| compound | space group | method | result |
|---|---|---|---|
| PaHoO4 | I4_1/amd | DFT (r2SCAN) | shear modulus 92 GPa; Young's modulus 241 GPa |
| SnMgCa3Te5 | P6_3mc | r²SCAN+rVV10 | net magnetic moment 0.00 μB/atom |
| VZnMgO4 | Imma | DFT (r2SCAN) | density 4.67 g/cm³; energy above competing phases 5 meV/atom; cohesive energy 5.23 eV/atom |
| AlF3 | Pmmn | DFT (r2SCAN) | Debye mean of the sound speeds 4.59 km/s; highest sound speed in any direction 8.48 km/s; lowest sound speed in any direction 3.42 km/s; acoustic impedance of a polycrystal 16.6 MRayl; least lattice thermal conductivity at 300 K by Cahill's model 1.22 W/(m K) |